Interstitial H in Os [P63/mmc] (under 1 bar of H2, if no compound forms) was studied in PBEsol on rescaled r²SCAN geometries, where its base-10 logarithm of the solid solubility of hydrogen at 100 °C in atoms per matrix atom equals -12.9, its base-10 logarithm of the solid solubility of hydrogen at 400 °C in atoms per matrix atom equals -8.6 and its base-10 logarithm of the solid solubility of hydrogen at 800 °C in atoms per matrix atom equals -6.7.
A hydrogen interstitial (Hᵢ) in HfC [Fm-3m] (at 1 bar H₂, assuming no compound formation) was studied in PBEsol on rescaled r²SCAN geometries (remark: not checked against measurements), where its base-10 logarithm of the solid solubility of hydrogen at 100 °C in atoms per matrix atom equals -14.3, its base-10 logarithm of the solid solubility of hydrogen at 400 °C in atoms per matrix atom equals -9.3 and its base-10 logarithm of the solid solubility of hydrogen at 800 °C in atoms per matrix atom equals -7.0.
A hydrogen interstitial (Hᵢ) in AlNi [Pm-3m] (at 1 bar H₂, assuming no compound formation) was studied in r²SCAN+rVV10 on rescaled r²SCAN geometries (remark: not checked against measurements), where its base-10 logarithm of the solid solubility of hydrogen at 100 °C in atoms per matrix atom equals -13.0, its base-10 logarithm of the solid solubility of hydrogen at 400 °C in atoms per matrix atom equals -8.6 and its base-10 logarithm of the solid solubility of hydrogen at 800 °C in atoms per matrix atom equals -6.6.
Within r²SCAN+rVV10 on rescaled r²SCAN geometries, interstitial H in WN [Pm-3m] (under 1 bar of H2, if no compound forms) (remark: not checked against measurements) is found to have a base-10 logarithm of the solid solubility of hydrogen at 100 °C in atoms per matrix atom of -4.6, a base-10 logarithm of the solid solubility of hydrogen at 400 °C in atoms per matrix atom of -4.3 and a base-10 logarithm of the solid solubility of hydrogen at 800 °C in atoms per matrix atom of -4.2.